Calculations on a neutral Tl antisite on the Sn site in Tl$_{2}$Cu$_{2}$SnSe$_{4}$ (Fmm2, orthorhombic) (relative to the pure elements, supercell of 36 atoms) with r2SCAN yield a defect formation energy of 0.8 eV.

Calculations on a neutral vacant Zn site in ScZnRhO$_{4}$ (Imma, orthorhombic) (relative to the pure elements, supercell of 28 atoms) with LDA (remark: doubtful: it includes the strain energy of another functional's geometry) yield a defect formation energy of 3.8 eV.

With LDA, we obtain for a neutral Te vacancy (next to 1 Bi, 3 In and 2 Sb) in In2BiSbTe4 (P2/m) (32-atom cell, from the pure elements) (remark: doubtful) a defect formation energy of 1.0 eV.

Calculations on a neutral I interstitial in Bi$_{2}$InSe$_{4}$I (C2/m, monoclinic) (relative to the pure elements, supercell of 24 atoms) with r2SCAN yield a defect formation energy of 1.8 eV.

Calculations on a neutral vacant Ga site (site 3 of 8) in Ga$_{8}$As$_{3}$Sb$_{5}$ (Pm, monoclinic) (relative to the pure elements, supercell of 32 atoms) with PBEsol yield a defect formation energy of 2.8 eV.

Calculations on a neutral vacant As site (next to 6 Nb) in TaNb$_{7}$As$_{3}$P$_{5}$ (C2, monoclinic) (relative to the pure elements, supercell of 32 atoms) with PBEsol yield a defect formation energy of 4.0 eV.

Calculations on a neutral Cu-on-La antisite in La2PdCu3Ge4 (P-4m2) (30-atom cell, from the pure elements) with r2SCAN+SOC (remark: doubtful: it includes the strain energy of another functional's geometry) yield a defect formation energy of 4.9 eV.

With PET-OMat-S (machine-learned potential), we obtain for a neutral Mg antisite on the Co site (next to 6 Co, 3 Mg and 5 Ti) in MgTi$_{3}$Co$_{4}$ (R$\bar{3}$m, rhombohedral) (relative to the pure elements, supercell of 32 atoms) a defect formation energy of 1.8 eV.

Calculations on a neutral Ti antisite on the Nb site in HfTi$_{4}$NbN$_{6}$ (P4mm, tetragonal) (relative to the pure elements, supercell of 48 atoms) with r2SCAN+SOC (remark: doubtful: it includes the strain energy of another functional's geometry) yield a defect formation energy of -1.7 eV.

Calculations on a neutral F vacancy (site 1 of 2) in LiH2AsOF6 (Imma) (44-atom cell, from the pure elements) with OFR2 (remark: doubtful: it includes the strain energy of another functional's geometry) yield a defect formation energy of 3.7 eV.

With r2SCAN, we obtain for a neutral vacant Zn site (site 3 of 6) in CdZn$_{3}$S$_{3}$Te (P3m1, trigonal) (relative to the pure elements, supercell of 48 atoms) a defect formation energy of 3.5 eV.

With PET-OMat-S+D3(BJ) (machine-learned potential), we obtain for a neutral Zr interstitial in Hf$_{2}$ZrS$_{4}$Se$_{2}$ (P$\bar{3}$m1, trigonal) (relative to the pure elements, supercell of 36 atoms) a defect formation energy of -2.1 eV.

With r2SCAN+D3(BJ), we obtain for a neutral vacant Si site in clinohedrite (CaH$_{2}$ZnSiO$_{5}$) (relative to the pure elements, supercell of 40 atoms) (remark: doubtful: it includes the strain energy of another functional's geometry) a defect formation energy of 13.5 eV.

Calculations on a neutral Ta antisite on the Pt site in TaPt (P4/nmm, tetragonal) (platinum-rich, 32 atoms/cell) with HSE06 (remark: doubtful: it includes the strain energy of another functional's geometry) yield a defect formation energy of 4.2 eV.

Calculations on a neutral Mg vacancy in Mg2ScZn9 (C2/m) (36-atom cell, from the pure elements) with PET-OMat-S (machine-learned potential) yield a defect formation energy of 1.1 eV.

With r2SCAN, we obtain for a neutral Zn vacancy (next to 2 Se and 2 Te) in Zn4Se3Te (Amm2) (32-atom cell, from the pure elements) a defect formation energy of 2.9 eV.

With r2SCAN+rVV10, we obtain for a neutral Fe interstitial in CaFeOSe (Pnma, orthorhombic) (relative to the pure elements, supercell of 32 atoms) (remark: doubtful: it includes the strain energy of another functional's geometry) a defect formation energy of 3.5 eV.

Calculations on a neutral vacant Zn site (next to 4 Se) in Cd$_{2}$Zn$_{2}$SSe$_{3}$ (P3m1, trigonal) (relative to the pure elements, supercell of 32 atoms) with AM05 (remark: doubtful: it includes the strain energy of another functional's geometry) yield a defect formation energy of 3.0 eV.

Calculations on a neutral vacant Ru site in V$_{3}$Ru (Fm$\bar{3}$m, cubic) (ruthenium-rich, 32 atoms/cell) with optB88-vdW (remark: doubtful: it includes the strain energy of another functional's geometry) yield a defect formation energy of 4.2 eV.

With vdW-DF-C09, we obtain for a neutral Ru vacancy (next to 6 Hf and 6 Ru) in HfWRuC (P-6m2) (32-atom cell, from the pure elements) (remark: doubtful: it includes the strain energy of another functional's geometry) a defect formation energy of 2.5 eV.

Calculations on a neutral vacant Ge site in YNi$_{2}$GeP (I4mm, tetragonal) (relative to the pure elements, supercell of 25 atoms) with LDA (remark: doubtful: it includes the strain energy of another functional's geometry) yield a defect formation energy of 2.8 eV.

Calculations on a neutral P interstitial in Ag$_{8}$P (I4/mmm, tetragonal) (silver-rich, 27 atoms/cell) with PET-OMat-S (machine-learned potential) (remark: doubtful: the cell, or its vacuum, may be too small for this result) yield a defect formation energy of -0.1 eV.

Calculations on a neutral In vacancy in ScIn2Hf4N7 (C2/m) (28-atom cell, from the pure elements) with r2SCAN yield a defect formation energy of -2.3 eV.

Calculations on a neutral Bi antisite on the Sb site in Sc$_{2}$SbBi (R$\bar{3}$m, rhombohedral) (relative to the pure elements, supercell of 28 atoms) with r2SCAN yield a defect formation energy of 0.6 eV.

Calculations on a neutral vacant Ti site in Ti$_{2}$Cl$_{3}$Br$_{3}$ (P$\bar{6}$2m, hexagonal) (relative to the pure elements, supercell of 24 atoms) with r2SCAN+D3(BJ) yield a defect formation energy of 3.0 eV.

Calculations on a neutral vacant Te site (site 1 of 3) in Cd$_{2}$SeTe (Pmm2, orthorhombic) (relative to the pure elements, supercell of 24 atoms) with rVV10 (remark: doubtful: it includes the strain energy of another functional's geometry) yield a defect formation energy of 1.8 eV.

With LDA, we obtain for a neutral vacant As site in AlB$_{3}$P$_{3}$As (Pm, monoclinic) (relative to the pure elements, supercell of 32 atoms) (remark: doubtful: it includes the strain energy of another functional's geometry) a defect formation energy of 2.9 eV.

Calculations on a neutral Pd antisite on the Pt site (4-fold site) in Ca$_{2}$Pt$_{3}$PdSi$_{4}$ (C222, orthorhombic) (relative to the pure elements, supercell of 30 atoms) with optB88-vdW (remark: doubtful: it includes the strain energy of another functional's geometry) yield a defect formation energy of 0.5 eV.

With PET-OMAD-S (machine-learned potential), we obtain for a neutral Cu interstitial in Na$_{2}$CdSiSe$_{4}$ (I$\bar{4}$2m, tetragonal) (relative to the pure elements, supercell of 32 atoms) a defect formation energy of 1.1 eV.

Calculations on a neutral S antisite on the Sn site in PbSnS$_{2}$ (R$\bar{3}$m, rhombohedral) (relative to the pure elements, supercell of 32 atoms) with WC (remark: doubtful: it includes the strain energy of another functional's geometry) yield a defect formation energy of 2.8 eV.

Calculations on a neutral vacant Zn site (next to 5 Ni, 8 Zn and 1 Zr) in ZrNi$_{5}$Zn$_{7}$ (C2, monoclinic) (relative to the pure elements, supercell of 26 atoms) with SevenNet-l3i5 (machine-learned potential) yield a defect formation energy of 1.4 eV.

With optB88-vdW, we obtain for a neutral Ge interstitial in BaPd$_{6}$Ge$_{4}$ (P$\bar{6}$m2, hexagonal) (relative to the pure elements, supercell of 33 atoms) (remark: doubtful: it includes the strain energy of another functional's geometry) a defect formation energy of 3.4 eV.